gaseous SnI2⁻, doublet, anion of: tin diiodide by ωB97X-D3(BJ) → tin–iodine distance (centre to ligand) 2.799 Å, I–Sn–I interatomic angle 98 deg